Compound & Space group & System & Theory & Ionization potential [eV] \\
\hline
distrontium silicate (Sr$_2$SiO$_4$) & P2$_1$/m & (110) surface plane, d$_{slab}$ = 7.7 Å & r2SCAN+D3(BJ) & 3.91 \\
CuRb$_2$Cs$_3$Sb$_2$ (11$\bar{2}$0) & R$\bar{3}$m & d$_{slab}$ = 12.5 Å & HISS & 2.48 \\
MgSbSe$_2$Br (100) & C2/m & d$_{slab}$ = 13.0 Å & PBEsol & 5.31 \\
PdAg$_2$F$_4$ (010) & P2$_1$/c & d$_{slab}$ = 8.7 Å & HSE06 & 7.14 \\
CdAt2 & P-3m1 & sheet, 1 layer & HLE16 & 7.38 \\
CdAuCs$_2$O (010) & P2$_1$/m & d$_{slab}$ = 4.9 Å & PBEsol & 2.88 \\
LiCdPSe4 & I-4 & (100) surface, 6.2 Å film & r2SCAN+D3(BJ) & 6.23 \\
Mg$_2$CaS$_3$ (11$\bar{2}$0) & P$\bar{3}$m1 & d$_{slab}$ = 9.4 Å & revTPSS & 4.70 \\
MgKRbH$_4$ (100) & I4mm & d$_{slab}$ = 10.1 Å & HSE06 & 4.07 \\
KO & Cmce & (110) surface, 4.8 Å film & PBEsol & 2.17 \\
AlInAs$_2$ (11$\bar{2}$0) & P3m1 & d$_{slab}$ = 8.3 Å & HSE06 & 5.72 \\
ZrSrPI (11$\bar{2}$0) & R3m & d$_{slab}$ = 4.0 Å & HSE06 & 2.78 \\